{"formula": "CaPtCuSi2", "sg": "I-4m2", "xc": "DFT (r2SCAN)", "remark": "metallic, and in good metals electrons carry most of the heat", "K/G": 2.19, "v_l [km/s]": 5.20, "transverse acoustic velocity [km/s]": 2.77, "mean acoustic wave velocity [km/s]": 3.09, "Debye temperature θ_D [K]": 360, "minimum lattice thermal conductivity κ_min [W/(m K)]": 0.91}
{"formula": "Y2FeCoAl4", "sg": "Amm2", "xc": "DFT (r2SCAN)", "remark": "metallic, and in good metals electrons carry most of the heat", "K/G": 1.81, "v_l [km/s]": 5.80, "transverse acoustic velocity [km/s]": 3.27, "mean acoustic wave velocity [km/s]": 3.64, "Debye temperature θ_D [K]": 413, "minimum lattice thermal conductivity κ_min [W/(m K)]": 1.0}
{"formula": "Er(BH4)3", "sg": "Fm-3c", "xc": "DFT (r2SCAN)", "volume [A^3/atom]": 10.0}
{"formula": "Na3NiIn2O6", "sg": "C2/m", "xc": "r²SCAN+U", "ΔH_f [eV atom⁻¹]": -1.72}
{"formula": "Ni5As", "sg": "C2/m", "xc": "DFT (r2SCAN)", "average Bader charge of Ni [e]": 0.03, "average Bader charge of As [e]": -0.17}
{"formula": "Y4NiSeS2", "sg": "P2/m", "xc": "DFT (r2SCAN)", "ΔH_f [eV atom⁻¹]": -1.70}
{"formula": "U3Ni3Sn4", "sg": "I-43d", "xc": "DFT (r2SCAN)", "largest sphere-integrated spin magnetic moment [μ_B]": 2.16, "mean spin-splitting energy over the uppermost 1 eV of the occupied bands [eV]": 0.019, "avg. spin splitting (CBM to CBM + 1 eV) [eV]": 0.035, "max. current spin polarization P_max [%]": 15, "total energy of the lowest non-AM ordering minus that of the lowest AM ordering [meV per magnetic atom]": 4.1}
{"formula": "CsRbAgBi", "sg": "P2_1/m", "xc": "r²SCAN shifted to the HSE06 gap+SOC", "refractive index at 589 nm in a direction 35° from the a axis": 3.07, "refractive index along the b axis at 589 nm": 3.96, "refractive index at 589 nm at 51° to the c axis": 4.54}
{"formula": "YRhSbO", "sg": "P4/nmm", "xc": "DFT (r2SCAN)", "principal component of the electric field gradient at the yttrium site [×10²¹ V/m²]": 9.04, "EFG asymmetry parameter η at the Y site": 0.00, "principal component of the electric field gradient at the rhodium site [×10²¹ V/m²]": 4.21, "EFG asymmetry parameter η at the Rh site": 0.00, "principal component of the electric field gradient at the antimony site [×10²¹ V/m²]": -9.40, "EFG asymmetry parameter η at the Sb site": 0.00}
{"formula": "RbCa2Nb3O10", "sg": "P4/mmm", "xc": "DFT (r2SCAN)", "effective hole mass parallel to the ab plane [mₑ]": 2.3}
{"formula": "LaZn2Al4", "sg": "Cmmm", "xc": "DFT (r2SCAN)", "DOS at the Fermi level [per eV per atom]": 0.35}
{"formula": "ScFe2Ge2", "sg": "I4/mmm", "xc": "DFT (r2SCAN)", "reflectance at 450 nm [%]": 43, "reflectance at 550 nm [%]": 48, "reflectance at 633 nm [%]": 54, "reflectance at 650 nm [%]": 54}
{"formula": "BaLaRh2N2", "sg": "P-4m2", "xc": "DFT (r2SCAN)", "imaginary part of the interband dielectric function at 0.5 eV": 12, "imaginary part of the interband dielectric function at 0.75 eV": 15, "imaginary part of the interband dielectric function at 1 eV": 13, "imaginary part of the interband dielectric function at 1.25 eV": 11, "imaginary part of the interband dielectric function at 1.5 eV": 7.8, "imaginary part of the interband dielectric function at 2 eV": 7.5}
{"formula": "Sr2NiGe3", "sg": "Fmmm", "xc": "DFT (r2SCAN)", "unscreened intraband plasma energy [eV]": 3.21, "lowest principal unscreened plasma frequency [eV]": 1.87, "lowest plasmon energy [eV]": 12.76, "absorptance averaged over the solar spectrum in the opaque limit [%]": 55, "visible light transmittance of a 10 nm film [%]": 38, "hyperbolic spectral bandwidth Δ(ħω) [eV]": 0.00}
{"formula": "SrYNi2Si4", "sg": "Amm2", "xc": "DFT (r2SCAN)", "principal component of the electric field gradient at the strontium site [×10²¹ V/m²]": 2.93, "EFG asymmetry parameter η at the Sr site": 0.47, "abs(C_Q) for Sr [MHz]": 21.6, "position of the highest-frequency peak in the strontium NQR spectrum [MHz]": 3.53, "principal component of the electric field gradient at the yttrium site [×10²¹ V/m²]": 3.29, "EFG asymmetry parameter η at the Y site": 0.58}
{"formula": "LaRuZn4", "sg": "Pmma", "xc": "DFT (r2SCAN)", "principal component of the electric field gradient at the lanthanum site [×10²¹ V/m²]": 17.0, "EFG asymmetry parameter η at the La site": 0.17, "abs(C_Q) for La [MHz]": 84.8, "position of the highest-frequency peak in the lanthanum NQR spectrum [MHz]": 18.1, "principal component of the electric field gradient at the ruthenium site [×10²¹ V/m²]": 12.5, "EFG asymmetry parameter η at the Ru site": 0.64}
{"formula": "Ni3B", "sg": "I-4", "xc": "DFT (r2SCAN)", "shear modulus μ [GPa]": 78.0, "E-modulus [GPa]": 213, "Poisson's coefficient ν": 0.36, "theoretical density [g/cm^3]": 8.58, "hydrostatic bulk modulus [GPa]": 262, "elastic anisotropy (universal index)": 1.7, "experiment": "Ni3B (Pnma): density = 8.19 g/cm³ (X-ray)"}
{"formula": "Y6AsTe5", "sg": "C2/m", "xc": "r²SCAN+rVV10", "reflectance at 450 nm [%]": 18, "reflectance at 550 nm [%]": 16, "reflectance at 633 nm [%]": 27, "reflectance at 650 nm [%]": 30}
{"formula": "Mg2Pd5Si", "sg": "Pbam", "xc": "DFT (r2SCAN)", "reflectance at 450 nm [%]": 58, "reflectance at 550 nm [%]": 61, "reflectance at 633 nm [%]": 67, "reflectance at 650 nm [%]": 68}
{"formula": "TiRhIrCu", "sg": "F-43m", "xc": "DFT (r2SCAN)", "density of states at the Fermi energy including spin-orbit interaction [per eV per atom]": 0.98, "cohesive energy E_c including the spin-orbit interaction [eV atom⁻¹]": 5.59}
{"formula": "Bi2CdCoO6", "sg": "P1", "xc": "hybrid DFT (HSE06)", "calculated band gap E_g [eV]": 1.82}
{"formula": "Cs3VF6", "sg": "R-3m", "xc": "r²SCAN+U", "ΔH_f [eV atom⁻¹]": -3.15}
{"formula": "Ba(ClO4)2", "sg": "Fddd", "xc": "DFT (r2SCAN)", "average Bader charge of Ba [e]": 1.78, "average Bader charge of Cl [e]": 3.40, "average Bader charge of O [e]": -1.07}
{"formula": "C16H20Cl2N4O4", "sg": "C2", "xc": "r²SCAN+rVV10", "C 2p PDOS per atom integrated over occupied states": 2.7, "centroid of the occupied C 2p PDOS (E_VBM = 0) [eV]": -4.80, "H 1s PDOS per atom integrated over occupied states": 0.6, "centroid of the occupied H 1s PDOS (E_VBM = 0) [eV]": -6.18, "O 2p PDOS per atom integrated over occupied states": 4.9, "centroid of the occupied O 2p PDOS (E_VBM = 0) [eV]": -3.96}
{"formula": "ZrCoRhZn", "sg": "F-43m", "xc": "DFT (r2SCAN)", "d ln M/d ln V": 3.37, "hydrostatic bulk modulus [GPa]": 155}
{"formula": "CoGaGe", "sg": "Pnma", "xc": "DFT (r2SCAN)", "abs(C_Q) for Ga [MHz]": 37.0, "position of the highest-frequency peak in the gallium NQR spectrum [MHz]": 20.3, "principal component of the electric field gradient at the germanium site [×10²¹ V/m²]": -9.71, "EFG asymmetry parameter η at the Ge site": 0.95, "abs(C_Q) for Ge [MHz]": 46.0, "position of the highest-frequency peak in the germanium NQR spectrum [MHz]": 7.07}
{"formula": "Ba8Sn2P", "sg": "C2/m", "xc": "DFT (r2SCAN)", "magnetization M [μ_B/atom]": 0.00}
{"formula": "Na2USe4", "sg": "Cmmm", "xc": "r²SCAN+rVV10", "effective electron mass in the c direction [mₑ]": 1.1}
{"formula": "NiCu", "sg": "Pmmn", "xc": "DFT (r2SCAN)", "DOS at the Fermi level [per eV per atom]": 1.09}
{"formula": "CeGdSi2I2", "sg": "P3m1", "xc": "r²SCAN+rVV10", "magnetization M [μ_B/atom]": 0.00}
{"formula": "Ca2MgPt4Sb3", "sg": "P-4m2", "case": "121Sb Mössbauer resonance", "xc": "DFT (r2SCAN)", "mean isomer shift δ with respect to InSb [mm/s]": 2.03}
{"formula": "PtAlSe4", "sg": "P2/m", "xc": "r²SCAN+rVV10", "(ρλ)_max (worst transport axis) [×10⁻¹⁶ Ω m²]": 290}